DFT results

| crystal | case | method | remark | P_ind normal to the film (E = 1 MV/cm, softer sense) [μC/cm2] | stored energy density at an out-of-plane field of 1 MV/cm in the softer direction [J/cm³] |
|---|---|---|---|---|---|
| perovskite-type KNbO₃ | monodomain R3m phase under (111) epitaxial strain of -2%, referred to pseudocubic axes a ≤ b ≤ c, fixed-strain response at 0 K | DFT-PBEsol | the same calculation in r2SCAN+rVV10 missed its lab check; the cell is polar, so this may be a frozen ferroelectric's response; r2SCAN+rVV10 missed a lab check of how strain shifts anatase's soft mode | 4.16 | 2.17 |